First-principles data

Q: What does r2SCAN give for RuAl2 (space group I4/mmm) (at 600 K)?
A: The cubic anharmonic force as a percentage of the harmonic force at classical thermal displacements is 16, the percentage share of four-phonon interactions in the scattering of heat-conducting phonons is 9 and the percentage of lattice thermal conductivity from wave-like tunnelling is 1.

Q: What does r2SCAN give for Ca3Ru2O7 (space group Cmc21) (at 300 K)?
A: The cubic anharmonic force as a percentage of the harmonic force at classical thermal displacements is 17, the percentage share of four-phonon interactions in the scattering of heat-conducting phonons is 7 and the percentage of lattice thermal conductivity from wave-like tunnelling is 11.

Q: What does r2SCAN give for Hf<sub>5</sub>K<sub>4</sub>O<sub>12</sub> (space group P-3m1) (temperature: 300 K)?
A: The cubic anharmonic force as a percentage of the harmonic force at classical thermal displacements is 14, the percentage share of four-phonon interactions in the scattering of heat-conducting phonons is 7 and the percentage of lattice thermal conductivity from wave-like tunnelling is 13.

Q: What does r²SCAN+rVV10 give for CsAgNpS3 (space group Cmcm) (at 300 K)?
A: The cubic anharmonic force as a percentage of the harmonic force at classical thermal displacements is 21, the percentage share of four-phonon interactions in the scattering of heat-conducting phonons is 13 and the percentage of lattice thermal conductivity from wave-like tunnelling is 3.